Computed values

Task: estimate the PBEsol result for CuIn$_{3}$N$_{2}$S$_{2}$ (space group P-4m2).
Answer: atomic volume 18 Å³/atom

Task: estimate the HSE06 result for MoAu$_{3}$ (space group Pmmn) (remark: doubtful).
Answer: atomic volume 18 Å³/atom